Formula, Space group, Functional, Remark, Result
HoCo3B2, "P6/mmm, no. 191", PBEsol+DMFT, -, largest lasting moment of a d shell in the paramagnet 0.121 μB; largest instantaneous moment of a d shell 1.417 μB; mass enhancement of the quasiparticles 1.305
YMn2Pb2, I4/mmm, PBEsol+DMFT, not the ground state, largest lasting moment of a d shell in the paramagnet 3.700 μB; largest instantaneous moment of a d shell 3.805 μB